Simulation summary

Calculations on Ni at the fcc Al Σ5 (210)[001] symmetric tilt GB (one solute per 0.89 nm² of boundary area) with GGA-PBEsol (remark: the same calculation in r2SCAN missed its lab check; may depend on the cell's size) yield a min E<sub>seg</sub> vs. substitutional solute in bulk Al (E<sub>seg</sub> < 0: segregation favored) of -1.00 eV.